First-principles data

[r²SCAN ΔSCF on r²SCAN+rVV10 geometries] Ru(0001) with one hcp-bound O atom per four top-layer Ru atoms (2×2 periodicity), F atom (bonded to Ti, and to Ru of the surface; one of 2 alike) of intact adsorbed TiF4, coverage 0.99 per nm² (remark: not checked against measurements; a bond of the surface opens): core-level F 1s binding-energy shift (relative to F bonded to Ti in gaseous TiF4, after adding the adsorbate-free surface's work function) = -3.86 eV, initial-state part of the F 1s shift (relative to F bonded to Ti in gaseous TiF4, after adding the adsorbate-free surface's work function) = -0.94 eV, final-state (screening) part of the F 1s shift (relative to F bonded to Ti in gaseous TiF4, after adding the adsorbate-free surface's work function) = -2.92 eV
[r2SCAN] amorphous In-Zn oxide (In:Zn = 1:2), O atom (neighbours Zn at 1.92 Å (which has 3 O), Zn at 1.93 Å (4 O), Zn at 1.97 Å (4 O), Zn at 2.13 Å (5 O); 3.31 Å from the defect) at an O vacancy (charge +2; the missing O was bonded to 1 In and 3 Zn; nearest metals Zn at 2.3 Å, In at 2.4 Å, Zn at 2.8 Å, Zn at 2.9 Å and Zn at 3.0 Å) (remark: such values missed their lab check; a learned potential made the glass): quadrupole coupling C_Q of ¹⁷O = 2.64 MHz, field-gradient asymmetry η = 0.59
[r2SCAN] diamond cubic Si (space group Fd-3m), Au on Si's site next to interstitial Li, net spin 3 μB at charge +1 and 2 μB at charge 0 (remark: the spin is unsure): mass-weighted displacement ΔQ between the charge states (+1/0) = 1.00 amu^½ Å, largest displacement of an atom between the charge states (+1/0) = 0.05 Å
[r²SCAN ΔSCF on r²SCAN+rVV10 geometries] hydroxylated rutile SnO2(110), with 4.7 terminal OH and 4.7 bridging OH per nm², surface O atom (bonded to 2 Sn, and to Ga of the adsorbate; 0.7 Å below the adsorbate-free surface's top heavy atom) beside the adsorbed product of the step O-GaEt2* + H2O → O-GaEt(OH)* + C2H6 (earlier: GaEt3 binds at O-H and loses Et as C2H6), coverage 0.78 per nm² (remark: its lab check passed, but had no case like this; the product may have lower forms): core-level O 1s binding energy (from the vacuum level of the adsorbate-free surface, calibrated to one measured line) = 536.13 eV, core-level O 1s binding-energy shift (relative to the substrate's own line) = 0.13 eV, initial-state part of the O 1s shift (relative to the substrate's own line) = -0.05 eV, final-state (screening) part of the O 1s shift (relative to the substrate's own line) = 0.18 eV